Simulation summary

monoclinic Ti<sub>2</sub>S<sub>3</sub>Te in Pm, no. 6 / HSE06+D3(BJ) / density of states within about 0.4 eV of the Fermi level 0.211 states/eV per atom
tetragonal SnGaAg<sub>2</sub>Ba in P4/nmm, no. 129, Mg at the Sn position (MgSn), 25% Mg / hybrid DFT (HSE06) (remark: doubtful) / density of states within about 0.4 eV of the Fermi level 0.393 states/eV per atom